Computed values

bare Si0.5Ge0.5(100), with buckled dimers (p(2×2)), surface Si atom (bonded to 3 Ge, and to N of the adsorbate; 0.4 Å below the adsorbate-free surface's top heavy atom) beside intact adsorbed HfCp(NMe2)3, coverage 0.82 per nm²; r2SCAN+rVV10 (remark: one random arrangement of the alloy; partly dissociated, with a bond stretched by over 18%; at best metastable, as a reacted form is lower); shortest Si-Ge bond distance 2.39 Å; length of the longest silicon–germanium bond 2.50 Å; Si–N bond length to the adsorbate 1.87 Å